Computed values

crystal  space group  case  method  remark  result
C at a Σ = 13 (510)[001] symmetric tilt GB in body-centred cubic Mo  -  one impurity atom per 0.76 nm²  DFT (r2SCAN)  not checked against measurements  E_seg^FS (interstitial site in bulk Mo → most stable site on either fracture surface, negative = bound) -2.94 eV
an isolated pair of neutral He and Ag atoms  -  lowest electronic state found, the interaction energy over the bare nuclei's repulsion  scalar-relativistic r²SCAN  not checked against measurements  V(r)/[Z₁Z₂e²/(4πε₀r)] at a separation of 1.3 Å 0.00449; V(r)/[Z₁Z₂e²/(4πε₀r)] at a separation of 1.4 Å 0.00321; V(r)/[Z₁Z₂e²/(4πε₀r)] at a separation of 1.5 Å 0.00234; V(r)/[Z₁Z₂e²/(4πε₀r)] at a separation of 1.6 Å 0.00174; V(r)/[Z₁Z₂e²/(4πε₀r)] at a separation of 1.8 Å 0.00102; V(r)/[Z₁Z₂e²/(4πε₀r)] at a separation of 2 Å 0.000635
a free-standing (100) film of 6 cation layers cut from antipolar orthorhombic (Pbca) HfO2  -  indexed on a 10.0 × 5.2 × 5.0 Å cell, with 1 × (O added as a peroxide) on each face per 26 Å² cell  r²SCAN+rVV10  not checked against measurements  surface energy γ (mean of both faces, relative to the crystal and free O2 at 0 K) 2.40 J/m²; energy measured from the monoclinic (P21/c) bulk and a reservoir of free O2 at 0 K 679.0 meV per cation; bulk energy difference ΔE, parent phase minus monoclinic (P21/c) phase 24.0 meV per cation; ΔE_rxn for bare film + O2 → surface peroxide, per O added (negative if exothermic) 0.039 eV; magnitude of the vacuum-level step across the film 0.00 eV; Δ(E_vac − E_VBM) relative to the bare film (bulk VBM, mean of the two faces) -0.04 eV
bare MgO(100)  -  reaction Mg* + 2 Hacac(g) → Mg vacancy holding 2 H + Mg(acac)2(g) at a top Mg atom (originally bonded to 5 O), 1.41 nm² cell  rev-vdW-DF2//r²SCAN+rVV10  r2SCAN+rVV10 missed its lab check on which materials etch  overall reaction energy per removed atom -0.03 eV
non-crystalline In–Ga–Zn oxide with [In]:[Ga]:[Zn] = 5:1:6  -  O atom (bonded to 4 In; 3.10 Å from the defect) at an O vacancy (charge +2; the missing O was bonded to 2 In and 1 Zn; nearest metals Zn at 2.1 Å, In at 2.4 Å, In at 2.4 Å, Zn at 3.0 Å and In at 3.3 Å)  DFT (r2SCAN)  such values missed their lab check; a learned potential made the glass; includes a lasting rearrangement of the glass  ¹⁷O quadrupole coupling constant (C_Q) -2.18 MHz; quadrupolar asymmetry 0.83
individual Pb atom on a free-standing 1H-TaS2 membrane with a single-atom Ta vacancy  -  at the highest point of the minimum-energy path through the sheet  rev-vdW-DF2  -  out-of-plane distance from the center plane of the sheet 1.69 Å; Bader effective charge of Pb, positive for electron loss 0.98 e; Hirshfeld-partitioned spin magnetization on Pb 0.00 Bohr magnetons; net spin magnetization 0 Bohr magnetons; shortest Pb-S distance 2.55 Å; ΔE_def(sheet) 1.61 eV
gas-phase reaction La(OMe)3 → La(OMe)2 + OMe  -  -  ωB97M-V//PBE0-D3(BJ)  not checked against measurements  bond strength as the dissociation enthalpy at T = 298 K 449.2 kJ/mol; reaction free energy at 298 K and 1 bar 407 kJ/mol; reaction free energy at 500 K and 1 bar 374 kJ/mol; reaction free energy at 700 K and 1 bar 342 kJ/mol
oxygen vacancy near the a-Al2O3/β-Ga2O3(-201) interface  -  1.1 Å into the β-Ga2O3 from interface 1, total charge +2, reaction: H in the O vacancy + H on a nearby anion → the vacancy + H2  HSE06 + transition-state theory with a kT/h prefactor  one path at one site in one model; the reactants have a lower arrangement; not checked against measurements  log10(k_f/s⁻¹) with zero-point energy correction at 125 °C 8.2; log10(k_f/s⁻¹) with zero-point energy correction at 400 °C 10.3
electron-attachment-induced fragmentation of vapor-phase InClBr2 into InClBr⁻ and neutral Br  -  -  CCSD(T)//ωB97X-D3(BJ)  not checked against measurements  thermochemical onset at 0 K -0.20 eV
non-crystalline In–Ga–Zn oxide with [In]:[Ga]:[Zn] = 1:3:6  -  7 In atoms, quenched sample no. 3, free of defects  r²SCAN with semicore states  such values missed their lab check, which had only other elements; a learned potential made the glass  mean absolute C_Q(¹¹⁵In) (all sites) 262 MHz; average magnitude of C_Q(¹¹⁵In) for the 5 In atoms bonded to 5 O 266 MHz
reaction Mo((CH3)3CN)2(N(CH3)2)2(NH)* → Mo((CH3)3CN)2(N(CH3)2)(NH)* + N(CH3)2* on Mo/N-terminated β-Mo2N(001)  -  -  harmonic transition-state theory on optB88-vdW//rev-vdW-DF2  the same calculation in rev-vdW-DF2 missed its lab check on barriers  log10 k_fwd (s⁻¹) at 200 °C 8.2; log10 k_fwd (s⁻¹) at 300 °C 8.9; log10 k_fwd (s⁻¹) at 400 °C 9.4
K4P3  Cmcm  r2SCAN structure, axes a < b < c  r²SCAN + Boltzmann transport with a constant mean free path  not checked against measurements; without dispersion, so weakly bound layers or chains may lie too far apart  Δρ_⊥/ρ_0 (orbital, averaged over three axes, Bλ = 100 T·nm) 0.40 %; Δρ_⊥/ρ_0 (orbital, averaged over three axes, Bλ = 1000 T·nm) 32 %; longitudinal orbital MR (three-axis average, field × mean free path = 100 T nm) 0.15 %; longitudinal orbital MR (three-axis average, field × mean free path = 1000 T nm) 7.6 %
amorphous InGaZnO4 of low density (5.24 g/cm³)  -  Ga atom (bonded to 4 O; 3.24 Å from the defect) at interstitial H (charge +1; as a hydroxyl; nearest metals Zn at 2.4 Å, In at 2.6 Å, In at 2.9 Å, In at 3.1 Å and Ga at 3.2 Å)  DFT (r2SCAN)  such values missed their lab check; a learned potential made the glass  ⁷¹Ga quadrupole coupling C_Q (eQV_zz/h) -25.3 MHz; quadrupolar asymmetry 0.46
non-crystalline In–Ga–Zn oxide with [In]:[Ga]:[Zn] = 10:1:1  -  O atom (bonded to 4 In; 3.60 Å from the defect) at interstitial H (charge +1; as a hydroxyl; nearest metals In at 2.5 Å, In at 2.6 Å, In at 2.6 Å, In at 2.9 Å and In at 3.1 Å)  LAK on r²SCAN geometries  such values missed their lab check; a learned potential made the glass  ¹⁷O quadrupole coupling constant (C_Q) -2.66 MHz
Si(111), with one H on each top Si atom  -  etch step (*Si)Si(OH)3 + HF(g) → *SiH + SiF(OH)3(g) (HF breaking the last Si-Si back bond), 1.15 nm² cell  HSE06-D3(BJ)//r²SCAN+rVV10  r2SCAN+rVV10 missed its lab check on barriers  activation energy E_a with respect to the adsorbed reactant state 1.75 eV; E_TS (relative to separated reactants) 1.23 eV; reverse activation barrier with respect to the adsorbed final state 2.56 eV
amorphous Al2O3 with 7.2 OH per nm²  -  isopropoxodimethylaluminium adsorbed on a full inhibitor layer of bis(dimethylamino)dimethylsilane (bound by SiMe2(NMe2)2 + H* → SiC4H12N* + C2H7N; 1.8 per nm²), 1.11 nm² cell  transition-state theory on optB88-vdW//r²SCAN+rVV10  not checked against measurements; one patch of a glass that a learned potential made; the slab has a lower form; with estimated vibrations  Arrhenius activation energy E_a,des for desorption of the intact molecule, T = 250 °C 1.96 eV; decadic logarithm of the molecular desorption rate constant in s⁻¹ at 150 °C -1.9; decadic logarithm of the molecular desorption rate constant in s⁻¹ at 250 °C 2.5; decadic logarithm of the molecular desorption rate constant in s⁻¹ at 350 °C 5.6
gas-phase reaction Ni(tmeda)Cl2 + AlH(CH3)2 → NiH(tmeda)Cl + Al(CH3)2Cl  -  tmeda: tetramethylethylenediamine  ωB97X-D3(BJ)  -  Ni–Cl interatomic distance for the bond that reacts in the first reactant 2.21 Å; Mayer bond index for the Ni-Cl bond that reacts in the first reactant 0.83; Hirshfeld partial charge on the Ni atom of the first reactant 0.28 e; length of the reacting Al–H bond in the second reactant 1.59 Å; BO_Mayer(Al–H) of the reacting bond in reactant 2 0.94; Hirshfeld atomic charge q(Al) in the second reactant 0.55 e
gaseous Cu(PH3)  -  name: (phosphine)copper  CCSD(T)//ωB97X-D3(BJ)  not checked against measurements  VIE 5.87 eV; adiabatic ionization energy 5.79 eV; EA_v 0.51 eV; adiabatic electron affinity (anion is a weakly bound complex of fragments) 0.94 eV; VDE (fragmented anion, loosely held together) 1.37 eV
gas-phase reaction ScCl3(OH2) → ScCl3 + H2O  -  -  PBE0-D3(BJ)  not checked against measurements  bond strength as the dissociation enthalpy at T = 298 K 117.2 kJ/mol; ΔrS(298 K, 1 bar) 122 J/(mol K)
peroxide defect formed by hole self-trapping (charge state +2) in amorphous In-Ga-Zn-O (In:Ga:Zn = 2:1:1)  -  on atoms within a few Å of an O site at the VBM, initially bonded to Zn (1.92 Å), In (2.06 Å) and In (2.13 Å), E_F at the CBM, relative to the pristine film  HISS  a learned potential made the glass; not checked against measurements, and a related check on crystals missed; one site in one model  formation energy of the defect in the +2 charge state 3.93 eV
SiH2Cl adsorbate on IrSi(011) with Si termination, indexed with axes b < a < c  -  -  rev-vdW-DF2  this method missed its lab check  energy of formation from SiH4(g), HCl(g) and H2(g) -2.43 eV
Lu3 Pt4  R-3, no. 148  r2SCAN-relaxed structure  hybrid DFT (HSE06)  -  ⟨v_F⟩ 5.89 ×10⁵ m/s
monoclinic (P21/c) Hf0.5Zr0.5O2 with Sc on 6.25% of the cation sites and compensating vacancies on 1.56% of the O sites  -  clamped to the polar phase's (111) plane at +1% biaxial strain, in its own lowest orientation, one quasi-random Hf15Zr15Sc2O63 cell  DFT (LDA)  not checked against measurements  average low-frequency dielectric constant at constant strain 19.3; out-of-plane static permittivity at fixed strain, long axis about 55° and twofold axis about 55° from the film normal, with the normal inside the obtuse monoclinic angle 19.9; orientationally averaged ε_∞ 5.29; minimum principal value of the static relative permittivity tensor at fixed strain 17.2; second-largest principal static permittivity at constant strain 19.9; largest principal static dielectric constant at fixed strain 20.8
3-layer stack of InSe in AbbA BccB AbbA stacking  -  registry given bottom first, anions in caps  rev-vdW-DF2  not checked against measurements  change in average atomic-site electrostatic potential from layer 1 to layer 2 (numbered from the bottom up) 7.6 mV; change in average atomic-site electrostatic potential from layer 2 to layer 3 (numbered from the bottom up) -7.6 mV